Relaxed structures from a DFT study of interstitial Ru in Mg3CdTe4 (P-43m)

They can include metastable forms and reference structures, such as a clean host or a free molecule. Learned potentials proposed many of the starting structures, and made any amorphous part.

A periodic cell (Cd6Mg18RuTe24, charge +3, atomic moments summing to 0.8 μB), relaxed in r2SCAN+rVV10 with forces of up to 0.13 eV/Å left:
49
Lattice="6.4584 -6.4584 6.4584 6.4584 -6.4584 -6.4584 6.4584 12.9167 0" pbc="T T T"
Te 8.107 1.638 -4.808
Te 11.285 4.847 -4.746
Te 8.069 -4.585 -4.622
Te 11.268 -1.877 -4.598
Mg 9.69 -6.464 -3.214
Mg 6.004 -3.201 -3.234
Mg 9.683 0.04 -3.202
Mg 12.911 3.237 -3.203
Mg 9.594 6.442 -3.227
Ru 9.697 -3.278 -3.011
Te 7.948 -1.717 -1.768
Te 8.074 -8.048 -1.671
Te 11.47 -4.775 -1.728
Te 4.797 1.602 -1.674
Te 11.311 1.6 -1.654
Te 11.311 -11.175 -1.632
Te 1.659 -1.646 -1.629
Te 14.697 -1.574 -1.572
Te 8.069 4.72 -1.636
Te 11.137 8.034 -1.562
Cd 6.78 6.734 -0.284
Mg 3.235 3.217 -0.087
Mg 9.697 -3.231 -0.013
Cd 12.944 0.001 -0.02
Mg 9.798 3.249 -0.033
Mg 16.033 3.216 -0.043
Cd 12.903 6.452 -0.022
Mg 16.195 -3.223 0.065
Mg 9.636 9.682 0.071
Cd 13.112 -6.665 0.196
Cd 6.273 0.198 0.198
Te 11.097 -7.996 1.538
Te 8.269 1.548 1.548
Te 8.056 -4.773 1.556
Te 11.314 -1.671 1.56
Te 14.523 1.631 1.636
Te 11.313 4.837 1.639
Te 4.803 -1.629 1.652
Te 8.085 8.08 1.722
Mg 9.564 -6.388 3.2
Mg 6.501 -3.199 3.197
Mg 12.87 -3.25 3.197
Mg 9.8 -0.065 3.206
Mg 6.887 3.212 3.227
Mg 12.912 3.227 3.215
Mg 9.783 6.486 3.233
Te 8.134 -1.62 4.793
Te 11.261 1.638 4.836
Cd 12.612 6.188 6.175

A periodic cell (Cd6Mg18RuTe24, charge +3, atomic moments summing to 1 μB), relaxed in r2SCAN+rVV10 with forces of up to 0.11 eV/Å left:
49
Lattice="6.4584 -6.4584 6.4584 6.4584 -6.4584 -6.4584 6.4584 12.9167 0" pbc="T T T"
Te 8.368 -4.836 -4.861
Te 8.046 1.65 -4.811
Te 11.384 4.921 -4.76
Mg 6.442 -3.24 -3.274
Mg 9.697 -0.023 -3.308
Mg 12.854 3.174 -3.182
Mg 6.444 3.264 -3.165
Mg 9.738 6.526 -3.194
Mg 9.453 -6.612 -2.998
Mg 13.105 -3.011 -2.989
Te 11.285 -4.821 -1.905
Te 8.21 -1.761 -1.753
Te 8.126 4.84 -1.683
Te 11.335 -11.174 -1.603
Te 4.878 -4.769 -1.571
Te 11.208 1.55 -1.607
Te 14.68 -1.495 -1.459
Te 14.423 4.702 -1.468
Te 4.813 1.641 -1.373
Cd 6.619 -0.229 -0.217
Mg 3.075 3.439 -0.158
Cd 6.548 6.473 -0.081
Cd 12.899 -6.41 -0.017
Mg 9.707 -3.285 -0.002
Mg 9.601 3.223 -0.038
Mg 9.618 9.719 -0.023
Mg 16.213 -3.18 0.131
Cd 12.891 0.041 0.101
Mg 16.146 3.211 0.11
Cd 12.823 6.418 0.112
Te 8.079 -4.813 1.642
Te 4.739 -1.345 1.617
Ru 4.797 1.652 1.607
Te 7.767 1.655 1.613
Te 4.904 4.576 1.601
Te 11.294 -8.008 1.654
Te 11.228 -1.664 1.655
Te 14.531 1.646 1.722
Te 11.166 4.753 1.686
Te 8.079 8.095 1.668
Mg 6.419 -3.158 3.16
Mg 9.634 0.049 3.185
Mg 9.644 -6.438 3.294
Mg 12.828 3.186 3.268
Mg 9.74 6.526 3.271
Te 7.981 -1.517 4.719
Te 14.524 4.803 4.779
Te 11.194 1.594 4.892
Cd 6.482 -6.48 6.363

A periodic cell (Cd12Mg36RuTe48, charge +2), relaxed in r2SCAN+rVV10:
97
Lattice="6.4584 12.9167 6.4584 6.4584 6.4584 -12.9167 -6.4584 12.9167 -6.4584" pbc="T T T"
Mg 3.067 19.228 -15.995
Te 1.529 17.646 -14.443
Mg 3.237 22.608 -13.005
Cd 6.411 12.993 -12.939
Mg 3.209 16.106 -12.853
Cd 6.458 25.904 -12.876
Cd -0.046 19.371 -12.838
Te 4.882 11.235 -11.327
Te 4.84 17.767 -11.327
Te 1.663 21.035 -11.328
Te 4.84 24.161 -11.345
Te 1.59 14.511 -11.235
Te -1.676 17.701 -11.239
Mg 6.54 9.676 -9.713
Mg 3.31 12.909 -9.749
Mg 6.468 16.145 -9.708
Mg 3.262 19.411 -9.717
Mg 9.668 19.375 -9.703
Mg 6.449 22.594 -9.691
Mg 3.23 25.784 -9.727
Mg 6.415 29.027 -9.695
Mg -3.237 12.92 -9.647
Mg -0.014 16.139 -9.634
Te 4.891 8.054 -8.153
Te 1.753 11.163 -8.226
Te 8.08 11.294 -8.102
Te 4.8 14.57 -8.094
Te 1.662 17.741 -8.145
Te 8.092 17.729 -8.109
Te 4.814 21.023 -8.075
Te 1.629 24.188 -8.107
Te 8.093 24.192 -8.105
Te 4.795 27.43 -8.115
Te -1.641 14.546 -7.854
Cd 0.189 12.73 -6.659
Mg -3.37 16.304 -6.604
Mg 3.315 9.636 -6.484
Mg -3.237 9.752 -6.473
Cd 6.465 12.959 -6.457
Mg 3.173 16.146 -6.472
Mg 9.716 16.143 -6.499
Cd 0.026 19.329 -6.514
Cd 6.427 19.329 -6.479
Mg 9.677 22.584 -6.475
Cd 6.445 25.819 -6.481
Mg 3.2 22.606 -6.443
Te 1.597 8.159 -4.868
Te -4.566 14.529 -4.854
Ru -1.637 14.548 -4.858
Te -1.607 17.494 -4.853
Te 11.326 17.756 -4.858
Te 8.089 20.962 -4.861
Te 4.81 11.311 -4.848
Te -1.651 11.544 -4.844
Te 1.39 14.553 -4.844
Te 8.131 14.561 -4.84
Te 4.785 17.702 -4.827
Te 1.601 20.96 -4.834
Te 4.804 24.222 -4.808
Mg 3.2 6.518 -3.284
Mg -0.022 9.761 -3.258
Mg 3.181 12.92 -3.258
Mg 6.47 16.132 -3.254
Mg -3.221 19.298 -3.255
Mg 9.692 19.352 -3.257
Mg -0.036 22.588 -3.283
Mg 6.437 22.553 -3.309
Mg 6.457 9.695 -3.249
Mg 3.273 19.412 -3.234
Mg 0.15 16.295 -3.093
Te -1.627 14.54 -1.909
Te 1.535 4.921 -1.734
Te -1.667 8.156 -1.678
Te 1.654 11.26 -1.663
Te 4.803 14.543 -1.685
Te 8.097 17.733 -1.652
Te -1.637 20.968 -1.689
Te 1.623 24.168 -1.683
Te 4.828 8.064 -1.643
Te 4.833 21.059 -1.611
Te 1.727 17.837 -1.542
Cd 0.024 12.901 -0.076
Mg 3.245 9.674 -0.004
Cd 6.46 12.921 -0.032
Mg 3.271 16.121 0.016
Mg 9.68 16.126 -0.022
Cd 6.468 19.368 -0.028
Cd 0.049 25.814 -0.049
Te 1.662 8.059 1.629
Te 4.813 11.303 1.608
Te 1.602 14.549 1.592
Te 8.111 14.535 1.639
Te 4.832 17.754 1.62
Te 1.677 21.062 1.645
Mg 6.432 16.121 3.183
Mg 3.227 19.365 3.221
Te 4.841 14.54 4.825

A periodic cell (Cd12Mg36RuTe48, atomic moments summing to 1.9 μB), relaxed in r2SCAN+rVV10 with forces of up to 0.12 eV/Å left:
97
Lattice="6.4584 12.9167 6.4584 6.4584 6.4584 -12.9167 -6.4584 12.9167 -6.4584" pbc="T T T"
Mg 3.221 12.924 -16.142
Mg 3.14 19.32 -16.07
Te 1.573 17.707 -14.498
Mg 3.222 9.695 -12.911
Cd 6.443 12.935 -12.913
Mg 3.227 16.137 -12.897
Cd -0.038 19.402 -12.897
Mg 3.224 22.605 -12.936
Cd 6.456 25.843 -12.912
Te 4.817 11.287 -11.274
Te 1.628 14.544 -11.271
Te 4.826 17.742 -11.281
Te -1.668 17.757 -11.273
Te 1.64 21.011 -11.283
Te 8.083 21.009 -11.284
Te 4.821 24.192 -11.29
Te 8.093 27.486 -11.276
Mg 3.222 6.467 -9.684
Mg -0.006 9.713 -9.666
Mg 6.468 9.698 -9.684
Mg 3.22 12.916 -9.668
Mg 6.47 16.143 -9.692
Mg -0.002 16.168 -9.702
Mg 3.228 19.371 -9.684
Mg 9.684 19.378 -9.684
Mg -0.005 22.587 -9.676
Mg 6.454 22.604 -9.687
Mg 3.217 25.818 -9.692
Mg 6.427 29.048 -9.686
Te 4.806 8.121 -8.094
Te 1.593 11.33 -8.05
Te 8.087 11.292 -8.088
Te -1.671 14.577 -8.14
Te 4.826 14.559 -8.094
Te 1.636 17.732 -8.093
Te 8.092 17.743 -8.088
Te 4.82 21.009 -8.093
Te 11.277 21.014 -8.082
Te 1.627 24.189 -8.09
Te 8.086 24.203 -8.093
Te 4.796 27.457 -8.089
Cd -0.009 6.476 -6.454
Mg 3.206 9.714 -6.452
Cd 6.46 12.923 -6.455
Cd -0.017 13.012 -6.452
Mg -3.254 16.146 -6.502
Mg 9.693 16.144 -6.463
Mg 3.246 16.161 -6.455
Cd 6.465 19.386 -6.454
Mg 3.215 22.588 -6.454
Cd 6.448 25.833 -6.456
Mg -3.237 9.73 -6.444
Cd -6.437 12.937 -6.439
Cd -0.016 19.33 -6.439
Te 1.612 8.123 -4.816
Te 4.835 11.274 -4.819
Te -1.676 11.362 -4.799
Te -4.779 14.561 -4.804
Te 1.681 14.565 -4.793
Te 8.097 14.558 -4.82
Te -1.63 17.636 -4.816
Te 4.832 17.757 -4.814
Te 11.279 17.751 -4.822
Te 1.618 20.994 -4.817
Te 8.084 21.031 -4.807
Te 4.811 24.19 -4.828
Ru -1.751 14.52 -4.705
Mg 3.201 6.48 -3.222
Mg -0.027 9.737 -3.237
Mg 3.248 12.896 -3.209
Mg 0.055 16.131 -3.2
Mg 6.46 16.15 -3.226
Mg -3.212 19.329 -3.245
Mg 3.234 19.388 -3.217
Mg -0.007 22.602 -3.225
Mg 3.206 25.82 -3.244
Te -1.657 14.55 -1.69
Te 1.606 4.839 -1.636
Te -1.644 8.114 -1.645
Te 4.819 8.077 -1.615
Te 1.633 11.283 -1.628
Te 4.826 14.555 -1.631
Te 1.647 17.752 -1.615
Te 8.083 17.754 -1.629
Te -1.645 20.995 -1.649
Te 4.812 21.038 -1.618
Te 1.619 24.206 -1.636
Mg 3.222 9.684 0.004
Cd -0.02 12.931 -0.026
Cd 6.454 12.909 0.002
Mg 3.234 16.145 0.013
Mg 9.672 16.151 0.001
Te 1.651 8.077 1.643
Te 4.817 11.28 1.637
Te 8.08 14.555 1.634
Te 4.819 17.751 1.64
Mg 6.444 16.147 3.23

A periodic cell (Cd12Mg36RuTe48, charge -2), relaxed in r2SCAN+rVV10:
97
Lattice="6.4584 12.9167 6.4584 6.4584 6.4584 -12.9167 -6.4584 12.9167 -6.4584" pbc="T T T"
Mg 0.06 16.155 -16.164
Mg 3.214 12.93 -16.133
Te 1.692 17.771 -14.573
Cd -0.021 12.898 -12.874
Mg 3.249 16.161 -12.916
Cd 0.023 19.363 -12.923
Mg 3.26 22.635 -12.904
Cd 6.432 25.863 -12.927
Te 4.86 11.287 -11.313
Te 1.671 14.553 -11.279
Te -1.624 17.722 -11.33
Te 4.849 17.758 -11.293
Te 1.657 21.009 -11.297
Te 4.809 24.261 -11.269
Te 8.091 21.033 -11.243
Mg 3.255 6.499 -9.692
Mg 0.036 9.678 -9.682
Mg 6.517 9.696 -9.726
Mg 3.271 12.921 -9.702
Mg 0.019 16.165 -9.717
Mg 6.49 16.161 -9.691
Mg 3.247 19.384 -9.687
Mg 0.025 22.592 -9.664
Mg 6.432 22.642 -9.691
Mg 3.162 25.907 -9.648
Te 8.13 17.792 -8.155
Te 4.889 8.123 -8.114
Te 1.676 11.282 -8.097
Te 8.126 11.281 -8.117
Te -1.601 14.553 -8.112
Te 4.849 14.555 -8.109
Te 1.657 17.738 -8.094
Te 4.837 21.013 -8.087
Te 1.645 24.12 -8.085
Te 8.093 24.208 -8.085
Te 4.969 27.481 -8.124
Mg -3.212 9.701 -6.488
Mg 3.256 9.664 -6.461
Cd 0.037 12.936 -6.474
Mg -3.199 16.15 -6.483
Mg 3.287 16.166 -6.451
Mg 9.699 16.163 -6.533
Cd 12.896 19.35 -6.476
Cd 0.03 19.416 -6.476
Cd 6.486 19.367 -6.472
Mg 3.226 22.598 -6.452
Mg 9.707 22.61 -6.492
Cd -0.04 6.445 -6.4
Cd 6.446 12.871 -6.445
Te 8.097 14.594 -4.981
Te -4.793 14.534 -4.863
Te 8.119 21.034 -4.852
Te 1.649 8.099 -4.812
Te -1.595 11.283 -4.847
Te 4.819 11.253 -4.806
Te 1.668 14.561 -4.839
Te -1.609 17.749 -4.844
Te 4.88 17.746 -4.812
Te 11.266 17.712 -4.807
Te 1.645 21.011 -4.796
Te 4.824 24.173 -4.788
Mg -0.069 22.713 -3.357
Mg 3.265 6.434 -3.256
Mg 0.017 3.21 -3.22
Mg 0.03 9.701 -3.219
Mg -3.173 12.937 -3.249
Mg 3.244 12.92 -3.208
Mg 6.517 16.12 -3.17
Mg 0.039 16.166 -3.244
Mg -3.198 19.393 -3.238
Mg 3.26 19.366 -3.236
Mg 3.216 25.831 -3.222
Ru 9.082 15.577 -2.646
Te -1.591 21.051 -1.697
Te 1.651 4.834 -1.637
Te -1.623 8.106 -1.64
Te 4.804 8.091 -1.636
Te 1.655 11.269 -1.616
Te -1.604 14.581 -1.644
Te 4.728 14.574 -1.624
Te 1.635 17.771 -1.631
Te 8.127 17.902 -1.619
Te 4.846 21.019 -1.635
Te 1.621 24.178 -1.642
Cd 7.546 14.027 -1.106
Mg 9.655 16.088 -0.058
Cd 0.046 6.495 -0.003
Cd 0.051 12.948 -0.004
Mg 3.21 16.154 0.01
Mg 3.348 9.785 0.081
Te 5.01 11.47 1.439
Te 1.679 8.125 1.626
Te 1.673 21.016 1.599
Te 8.1 14.547 1.714
Te 4.8 17.728 1.682
Mg 3.338 12.85 3.101
Te 4.814 14.536 4.811

A periodic cell (Cd12Mg36RuTe48, charge -1, atomic moments summing to 0.9 μB), relaxed in r2SCAN+rVV10:
97
Lattice="6.4584 12.9167 6.4584 6.4584 6.4584 -12.9167 -6.4584 12.9167 -6.4584" pbc="T T T"
Te 1.435 21.112 -17.616
Mg 3.162 12.99 -16.068
Mg 3.233 19.386 -16.119
Mg -0.065 16.24 -16.041
Te 4.755 14.617 -14.469
Te 1.55 17.863 -14.472
Te 4.735 21.055 -14.358
Te 4.749 27.572 -14.446
Cd 6.405 6.492 -12.892
Mg 3.157 16.246 -12.874
Mg 3.162 9.78 -12.818
Cd -0.06 13.009 -12.82
Cd 6.367 13.003 -12.791
Cd -0.1 19.488 -12.839
Mg 3.157 22.686 -12.799
Cd 6.387 25.919 -12.824
Te 4.795 17.832 -11.253
Te 4.696 11.41 -11.171
Te 1.606 14.634 -11.225
Te 8.017 14.656 -11.182
Te -1.702 17.82 -11.206
Te 1.558 21.087 -11.183
Te 8.063 21.093 -11.196
Te 4.755 24.286 -11.181
Te 8.012 27.549 -11.185
Mg 3.197 19.446 -9.652
Mg 3.157 6.553 -9.594
Mg 6.292 9.797 -9.58
Mg -3.275 12.981 -9.634
Mg 9.619 13.03 -9.595
Mg -0.053 16.208 -9.649
Mg 6.38 16.247 -9.593
Mg 9.637 19.454 -9.589
Mg 6.404 22.679 -9.615
Mg 3.154 25.908 -9.59
Mg 0.025 9.874 -9.498
Mg 3.033 12.926 -9.496
Te -1.693 14.629 -8.109
Te 1.637 17.776 -8.072
Te 4.693 8.204 -7.972
Te 8.057 11.324 -8.046
Te 4.773 14.606 -8.039
Te 8.024 17.84 -7.995
Te 4.766 21.08 -8.033
Te 11.216 21.101 -8.005
Te 1.551 24.266 -8.01
Te 8.023 24.275 -8.016
Te 4.748 27.546 -8.008
Te 1.367 11.548 -7.831
Cd 0.052 19.433 -6.464
Mg 3.154 3.307 -6.37
Cd -0.071 6.567 -6.375
Mg -3.281 9.725 -6.388
Mg 3.031 9.875 -6.448
Cd 6.405 12.972 -6.406
Mg -3.225 16.202 -6.403
Mg 3.19 16.186 -6.383
Mg 9.614 16.245 -6.351
Mg 3.184 22.683 -6.39
Cd 6.406 19.497 -6.343
Cd -1.15 14.027 -5.334
Te -1.673 11.242 -4.761
Te 4.771 11.338 -4.776
Te 4.771 17.815 -4.76
Te -1.697 17.951 -4.769
Te 1.59 21.082 -4.755
Te 4.783 24.255 -4.756
Te 1.605 8.144 -4.743
Te 1.617 14.645 -4.737
Te 8.027 14.616 -4.746
Te 11.221 17.837 -4.731
Te 8.026 21.126 -4.711
Ru -2.735 15.599 -3.755
Mg -0.046 9.717 -3.157
Mg 6.365 9.758 -3.151
Mg 3.182 12.991 -3.195
Mg -0.098 16.21 -3.189
Mg 6.397 16.223 -3.151
Mg -0.062 22.66 -3.157
Mg -0.063 3.331 -3.134
Mg 3.146 6.494 -3.124
Mg 3.162 19.422 -3.15
Te 1.635 11.307 -1.59
Te 4.757 14.625 -1.563
Te 1.52 17.82 -1.558
Te 8.022 17.819 -1.551
Te 4.765 21.075 -1.596
Te 1.591 24.245 -1.579
Te 1.544 4.903 -1.497
Te 4.767 8.137 -1.546
Mg 3.191 9.736 0.095
Cd 0.062 12.948 0.052
Cd 6.391 13.006 0.083
Mg 3.158 16.24 0.05
Te 4.765 11.357 1.726
Te 8.014 14.633 1.724
Te 4.754 17.819 1.704

A periodic cell (Cd12Mg36RuTe48, charge +1, atomic moments summing to 2.5 μB), relaxed in r2SCAN+rVV10:
97
Lattice="6.4584 12.9167 6.4584 6.4584 6.4584 -12.9167 -6.4584 12.9167 -6.4584" pbc="T T T"
Te 1.581 20.973 -17.776
Mg 0.022 16.134 -16.131
Mg 3.213 19.366 -16.144
Te 4.845 14.527 -14.527
Te 1.645 17.74 -14.54
Mg 3.213 9.687 -12.901
Cd 0.007 12.92 -12.919
Cd 6.48 12.888 -12.885
Mg 3.237 16.118 -12.926
Cd -0.002 19.363 -12.914
Mg 3.241 22.6 -12.907
Te 4.82 11.274 -11.269
Te 1.641 14.547 -11.277
Te -1.636 17.731 -11.284
Te 4.821 17.723 -11.281
Te 1.643 21.005 -11.295
Te 4.83 24.198 -11.295
Mg 3.213 6.465 -9.677
Mg -0.001 9.699 -9.672
Mg 6.421 9.663 -9.686
Mg -3.216 12.926 -9.699
Mg 3.207 12.898 -9.679
Mg -0.01 16.133 -9.701
Mg 6.477 16.147 -9.682
Mg 3.247 19.386 -9.697
Mg 0.021 22.609 -9.699
Mg 6.456 22.615 -9.681
Mg 3.246 25.82 -9.681
Te 4.817 8.086 -8.078
Te 1.618 11.294 -8.069
Te 8.084 11.291 -8.097
Te -1.635 14.551 -8.081
Te 4.814 14.556 -8.115
Te 1.658 17.713 -8.118
Te 8.099 17.747 -8.089
Te 4.828 21.011 -8.096
Te 1.64 24.195 -8.095
Te 8.098 24.196 -8.091
Te 4.828 27.466 -8.098
Cd 0.138 19.499 -6.592
Cd 0.006 6.456 -6.459
Mg 3.205 9.684 -6.463
Mg -3.227 16.139 -6.464
Mg 9.689 16.145 -6.467
Cd 6.466 19.389 -6.455
Mg 3.253 22.62 -6.463
Mg 3.232 29.055 -6.464
Mg -3.213 9.676 -6.434
Cd -0.014 12.927 -6.427
Cd 6.376 13.004 -6.379
Mg 3.246 16.15 -6.442
Te -1.591 17.787 -4.867
Te 1.636 8.088 -4.815
Te -1.636 11.285 -4.798
Te 4.819 11.267 -4.828
Te 8.117 14.548 -4.819
Te 1.637 14.565 -4.816
Te 4.841 17.742 -4.826
Te 11.274 17.724 -4.794
Te 1.664 21.02 -4.806
Te 8.086 21.015 -4.809
Te 4.834 24.204 -4.822
Ru -3.198 16.117 -3.273
Mg -3.204 6.446 -3.211
Mg 3.222 6.436 -3.242
Mg -0.011 9.66 -3.219
Mg 3.24 12.93 -3.233
Mg 6.465 16.147 -3.228
Mg 0.017 16.166 -3.228
Mg -3.196 19.402 -3.227
Mg 3.254 19.363 -3.219
Mg 0 22.604 -3.238
Te 4.807 8.101 -1.662
Te 1.658 11.262 -1.658
Te 1.639 4.808 -1.626
Te -1.595 14.52 -1.609
Te 4.833 14.55 -1.642
Te 1.638 17.746 -1.632
Te 8.095 17.734 -1.633
Te -1.611 21.012 -1.622
Te 4.826 21.013 -1.629
Te 1.67 24.179 -1.646
Mg 3.243 9.687 0.011
Cd 6.469 12.92 -0.009
Mg 3.25 16.155 -0.012
Cd 0.029 19.384 0.023
Cd 0.119 12.81 0.096
Te 1.651 8.091 1.645
Te 4.834 11.285 1.631
Te 8.101 14.546 1.629
Te 1.65 14.575 1.638
Te 4.834 17.736 1.634
Te 1.659 21.005 1.66
Mg 3.228 12.907 3.22
Mg 6.473 16.142 3.214
Te 4.806 14.575 4.808
Cd 6.333 12.785 6.327

A periodic cell (Cd12Mg36RuTe48, charge +3, atomic moments summing to 0.8 μB), relaxed in r2SCAN+rVV10:
97
Lattice="6.4584 12.9167 6.4584 6.4584 6.4584 -12.9167 -6.4584 12.9167 -6.4584" pbc="T T T"
Te 1.714 21.214 -17.605
Ru 3.305 22.445 -15.925
Te 1.616 17.75 -14.571
Mg 3.209 16.128 -12.967
Cd -0.01 19.374 -12.94
Mg 3.235 22.591 -12.822
Te 4.756 11.363 -11.375
Te 1.611 14.581 -11.315
Te 4.788 17.707 -11.29
Te -1.651 17.755 -11.331
Te 1.629 20.977 -11.29
Te 4.833 24.21 -11.308
Mg -0.051 16.147 -9.759
Mg 6.186 9.748 -9.719
Mg 3.158 12.926 -9.728
Mg 9.657 13.113 -9.706
Mg 6.481 16.18 -9.689
Mg 3.234 19.361 -9.69
Mg 0.037 22.601 -9.687
Mg 6.417 22.599 -9.677
Mg 3.243 25.789 -9.658
Mg 6.475 29.022 -9.691
Te 8.139 11.194 -8.239
Te 4.814 14.552 -8.164
Te 4.781 8.072 -8.092
Te 1.616 11.29 -8.126
Te -1.631 14.546 -8.129
Te 1.63 17.673 -8.118
Te 8.113 17.768 -8.113
Te 4.798 20.991 -8.098
Te 1.645 24.167 -8.078
Te 8.051 24.206 -8.126
Te 4.808 27.475 -8.116
Cd 0.336 19.695 -6.763
Mg -3.261 16.172 -6.663
Cd 12.635 19.119 -6.73
Mg 3.17 9.681 -6.504
Cd 0.005 12.928 -6.498
Mg 3.269 16.151 -6.454
Mg 9.681 16.176 -6.476
Cd 6.467 19.384 -6.482
Mg 9.611 22.628 -6.476
Cd 6.445 25.85 -6.483
Mg 3.269 22.613 -6.441
Cd 6.225 13.164 -6.234
Te 4.835 11.209 -4.857
Te -1.627 11.307 -4.864
Te 1.681 14.508 -4.865
Te 1.617 8.106 -4.847
Te 8.154 14.545 -4.821
Te 4.861 17.729 -4.849
Te 11.27 17.735 -4.777
Te 1.671 21.017 -4.756
Te 8.078 21.014 -4.841
Te 4.839 24.211 -4.831
Te -1.815 17.538 -4.623
Mg 3.217 6.457 -3.304
Mg -0.029 9.677 -3.272
Mg 3.234 25.85 -3.287
Mg -3.214 12.827 -3.233
Mg 3.269 12.886 -3.243
Mg 0.186 16.093 -3.214
Mg 6.473 16.149 -3.229
Mg 3.292 19.329 -3.222
Mg 9.627 19.387 -3.234
Mg 6.446 22.596 -3.249
Mg -0.006 22.652 -3.244
Te 1.595 4.883 -1.691
Te -1.675 8.104 -1.696
Te 4.787 8.095 -1.666
Te 1.657 11.244 -1.688
Te 4.841 14.527 -1.673
Te -1.524 14.482 -1.58
Te 8.078 17.744 -1.643
Te 1.657 17.753 -1.622
Te -1.614 21.049 -1.633
Te 4.818 21.02 -1.649
Te 1.686 24.206 -1.643
Cd -0.035 6.518 -0.07
Mg 3.266 9.724 0.007
Cd 6.484 12.928 -0.024
Mg 3.273 16.129 -0.036
Mg 9.675 16.149 -0.035
Cd 0.007 19.388 -0.016
Cd 6.441 19.382 -0.018
Mg 3.24 22.574 0.011
Cd 0.24 12.695 0.213
Te 1.599 8.141 1.571
Te 4.835 11.325 1.629
Te 1.654 14.6 1.645
Te 8.101 14.56 1.608
Te 4.814 17.739 1.604
Te 1.631 21.003 1.616
Mg 3.249 12.958 3.227
Mg 6.475 16.17 3.154
Mg 3.205 19.345 3.196
Te 4.829 14.635 4.812

A periodic cell (Cd12Mg36RuTe48, atomic moments summing to 1.9 μB), relaxed in r2SCAN+rVV10:
97
Lattice="6.4584 12.9167 6.4584 6.4584 6.4584 -12.9167 -6.4584 12.9167 -6.4584" pbc="T T T"
Mg 3.227 12.921 -16.135
Mg 3.202 19.323 -16.095
Te 4.812 27.47 -14.557
Te 4.819 14.563 -14.546
Te 1.601 17.729 -14.513
Mg 3.229 9.693 -12.906
Cd -0.006 12.921 -12.914
Cd 6.448 12.929 -12.899
Mg 3.229 16.145 -12.897
Cd -0.021 19.402 -12.908
Mg 3.221 22.609 -12.934
Cd 6.444 25.855 -12.898
Te 4.826 11.277 -11.264
Te 1.637 14.546 -11.272
Te 8.1 14.551 -11.269
Te -1.651 17.754 -11.282
Te 4.824 17.755 -11.281
Te 1.635 21.02 -11.28
Te 8.089 21.015 -11.278
Te 4.817 24.192 -11.285
Te 8.092 27.482 -11.264
Mg 3.23 6.47 -9.683
Mg 0 9.714 -9.673
Mg 6.493 9.69 -9.689
Mg 3.223 12.914 -9.667
Mg 0.004 16.166 -9.703
Mg 6.457 16.153 -9.683
Mg 3.222 19.379 -9.683
Mg 9.688 19.384 -9.675
Mg 6.455 22.609 -9.683
Mg 3.219 25.829 -9.689
Mg 6.441 29.065 -9.68
Te 4.82 8.123 -8.101
Te 1.592 11.331 -8.052
Te 8.082 11.301 -8.081
Te -1.667 14.583 -8.137
Te 4.813 14.565 -8.087
Te 1.626 17.745 -8.094
Te 8.091 17.748 -8.086
Te 4.818 21.015 -8.092
Te 11.29 21.013 -8.073
Te 1.623 24.199 -8.092
Te 8.091 24.201 -8.086
Te 4.807 27.467 -8.092
Cd -0.001 6.472 -6.456
Mg -3.242 9.697 -6.455
Mg 3.216 9.716 -6.461
Cd 6.452 12.931 -6.453
Mg -3.238 16.172 -6.507
Mg 3.21 16.154 -6.452
Mg 9.693 16.159 -6.453
Cd 6.457 19.385 -6.453
Mg 3.214 22.6 -6.458
Cd -6.411 12.945 -6.432
Cd -0.063 12.965 -6.447
Cd -0.018 19.349 -6.441
Te 1.635 8.111 -4.824
Te -1.664 11.289 -4.797
Te 4.816 11.295 -4.817
Te -4.735 14.566 -4.805
Te 1.606 14.583 -4.796
Te 8.095 14.563 -4.819
Te -1.638 17.677 -4.809
Te 4.815 17.747 -4.824
Te 11.293 17.762 -4.822
Te 1.62 21.007 -4.818
Te 8.086 21.025 -4.809
Te 4.813 24.195 -4.828
Ru -1.686 14.619 -4.717
Mg -0.006 3.231 -3.224
Mg 3.221 6.476 -3.227
Mg -0.001 9.699 -3.222
Mg 6.446 9.689 -3.226
Mg 3.209 12.923 -3.228
Mg 0.05 16.193 -3.174
Mg 6.454 16.155 -3.23
Mg -3.227 19.353 -3.23
Mg 3.237 19.394 -3.227
Mg -0.007 22.611 -3.224
Mg 3.208 25.827 -3.245
Te -1.645 14.568 -1.687
Te 1.612 4.848 -1.638
Te 4.818 8.093 -1.62
Te 1.629 11.288 -1.63
Te 4.813 14.559 -1.643
Te 1.658 17.779 -1.596
Te 8.088 17.751 -1.636
Te 4.823 21.03 -1.631
Te 1.632 24.204 -1.634
Mg 3.22 9.695 0.006
Cd -0.015 12.939 -0.023
Cd 6.445 12.919 -0.006
Mg 3.239 16.148 0.017
Mg 9.677 16.153 -0.001
Te 4.817 11.29 1.639
Te 8.079 14.557 1.628
Te 4.828 17.752 1.644

A periodic cell (Cd6Mg18RuTe24, atomic moments summing to 1.8 μB), relaxed in r2SCAN+rVV10:
49
Lattice="6.4584 -6.4584 6.4584 6.4584 -6.4584 -6.4584 6.4584 12.9167 0" pbc="T T T"
Cd 6.516 -6.402 -6.432
Te 8.157 -4.77 -4.814
Te 11.326 4.877 -4.821
Mg 9.703 0.017 -3.307
Mg 12.948 3.238 -3.255
Mg 9.699 6.512 -3.256
Mg 9.709 -6.461 -3.243
Mg 6.479 -3.196 -3.249
Te 11.303 -4.842 -1.653
Te 8.12 -1.598 -1.675
Te 11.305 1.625 -1.693
Te 4.884 1.663 -1.678
Te 8.072 4.869 -1.711
Te 11.307 -11.254 -1.596
Te 8.113 -8.087 -1.644
Te 4.851 -4.795 -1.648
Te 1.665 -1.593 -1.613
Te 14.382 -1.582 -1.611
Mg 9.71 -3.213 -0.065
Mg 16.275 -3.086 -0.142
Mg 3.263 3.242 -0.061
Mg 9.657 3.225 -0.14
Mg 9.704 -9.647 0.022
Cd 6.574 -6.351 -0.042
Cd 12.996 -6.396 0.007
Mg 3.25 -3.226 0.002
Cd 6.49 0.02 -0.018
Cd 12.916 0.202 0.139
Cd 6.616 6.479 0.103
Te 11.263 4.844 1.437
Te 14.667 -4.729 1.546
Te 11.331 -8.041 1.614
Te 4.849 -1.614 1.611
Te 11.301 -1.626 1.566
Te 8.14 1.678 1.629
Te 4.843 4.839 1.571
Te 8.148 -4.774 1.655
Te 14.543 1.798 1.742
Te 8.221 8.09 1.723
Mg 12.954 -3.223 3.136
Mg 9.731 -6.448 3.232
Mg 6.447 -3.216 3.224
Mg 9.691 -0.052 3.187
Mg 6.427 3.236 3.197
Mg 12.777 3.401 3.331
Mg 9.812 6.348 3.344
Ru 9.966 3.565 3.53
Te 8.088 -1.63 4.803
Te 11.312 1.499 4.81
